Simulation summary

At the r2SCAN-D4//PBE0-D3(BJ) level, the gas-phase reaction GaCl2(Me-amd) → GaCl(Me-amd) + Cl (Me-amd: N,N'-dimethylacetamidinato) (remark: not checked against measurements) shows a bond dissociation enthalpy, ΔH_298 of 432.1 kJ/mol.
According to ωB97M-V//PBE0-D3(BJ), the gas-phase reaction SiH3(OiPr) → SiH2(OiPr) + H has a bond dissociation enthalpy, ΔH_298 of 387.7 kJ/mol, a reaction free energy at 298 K and 1 bar of 353 kJ/mol, a reaction free energy at 500 K and 1 bar of 329 kJ/mol and a reaction free energy at 700 K and 1 bar of 303 kJ/mol.
According to r2SCAN-D4//PBE0-D3(BJ), the gas-phase reaction Cu(hfac)(py) → Cu(hfac) + pyridine (hfac: hexafluoroacetylacetonato, py: pyridine) (remark: this method missed its lab check) has a bond dissociation enthalpy, ΔH_298 of 172.1 kJ/mol.
At the CCSD(T)//PBE0-D3(BJ) level, the gas-phase reaction In(guan) → In + guan (guan: N,N'-diisopropyl-2-dimethylamidoguanidinato) (remark: not checked against measurements; spin-orbit coupling is treated only roughly; the program warned about an electronic state) shows a bond dissociation enthalpy, ΔH_298 of 341.4 kJ/mol.
At the PBE0-D3(BJ) level, the gas-phase reaction SnCl2(NH2)2 → SnCl(NH2)2 + Cl shows a bond dissociation enthalpy, ΔH_298 of 362.5 kJ/mol and a reaction entropy at a temperature of 298 K and a pressure of 1 bar of 145 J/(mol K).
According to ωB97M(2)//PBE0-D3(BJ), the gas-phase reaction FeCpMe(CO)2 → FeCp(CO)2 + Me (remark: far from the other functionals) has a bond dissociation enthalpy, ΔH_298 of 244.8 kJ/mol.
According to PBE0-D3(BJ), the gas-phase reaction Co(dmamp)3 → Co(dmamp)2 + dmamp (dmamp: 1-dimethylamino-2-methyl-2-propoxo) (remark: not checked against measurements; a ground state's spin is unsure) has a bond dissociation enthalpy, ΔH_298 of 153.1 kJ/mol and a reaction entropy at a temperature of 298 K and a pressure of 1 bar of 191 J/(mol K).
At the r2SCAN-D4//PBE0-D3(BJ) level, the gas-phase reaction Fe(C6H6)(C4H6) → Fe(C6H6) + butadiene (C4H6: butadiene) (remark: not checked against measurements; the functionals disagree widely) shows a bond dissociation enthalpy, ΔH_298 of 265.8 kJ/mol.
At the ωB97M-V//PBE0-D3(BJ) level, the gas-phase reaction InCl(NMe2)2 → InCl(NMe2) + NMe2 (remark: not checked against measurements; a structure keeps a stray imaginary mode) shows a bond dissociation enthalpy, ΔH_298 of 220.4 kJ/mol, a reaction free energy at 298 K and 1 bar of 157 kJ/mol, a reaction free energy at 500 K and 1 bar of 113 kJ/mol and a reaction free energy at 700 K and 1 bar of 70 kJ/mol.
At the ωB97M-V//PBE0-D3(BJ) level, the gas-phase reaction SiF3(hmds) → SiF3 + hmds (hmds: bis(trimethylsilyl)amido) (remark: not checked against measurements) shows a bond dissociation enthalpy, ΔH_298 of 529.9 kJ/mol, a reaction free energy at 298 K and 1 bar of 466 kJ/mol, a reaction free energy at 500 K and 1 bar of 423 kJ/mol and a reaction free energy at 700 K and 1 bar of 380 kJ/mol.
According to CCSD(T)//PBE0-D3(BJ), the gas-phase reaction BHEt2 → BEt2 + H (remark: not checked against measurements) has a bond dissociation enthalpy, ΔH_298 of 432.5 kJ/mol.
According to PBE0-D3(BJ), the gas-phase reaction BiMe2(OSiMe3) → BiMe2 + OSiMe3 (remark: not checked against measurements) has a bond dissociation enthalpy, ΔH_298 of 310.0 kJ/mol and a reaction entropy at a temperature of 298 K and a pressure of 1 bar of 174 J/(mol K).
According to PBE0-D3(BJ), the gas-phase reaction In(NMe2)(OH)2 → In(OH)2 + NMe2 (remark: not checked against measurements) has a bond dissociation enthalpy, ΔH_298 of 205.5 kJ/mol and a reaction entropy at a temperature of 298 K and a pressure of 1 bar of 172 J/(mol K).
At the ωB97M(2)//PBE0-D3(BJ) level, the gas-phase reaction BCl(OH)2 → BCl(OH) + OH (remark: not checked against measurements) shows a bond dissociation enthalpy, ΔH_298 of 616.5 kJ/mol.
At the r2SCAN-D4//PBE0-D3(BJ) level, the gas-phase reaction La(hmds)3 → La(hmds)2 + hmds (hmds: bis(trimethylsilyl)amido) (remark: not checked against measurements) shows a bond dissociation enthalpy, ΔH_298 of 464.9 kJ/mol.
According to PBE0-D3(BJ), the gas-phase reaction Mo(CO)5(NCMe) → Mo(CO)5 + MeCN (NCMe: acetonitrile) (remark: this method missed its lab check) has a bond dissociation enthalpy, ΔH_298 of 127.1 kJ/mol and a reaction entropy at a temperature of 298 K and a pressure of 1 bar of 153 J/(mol K).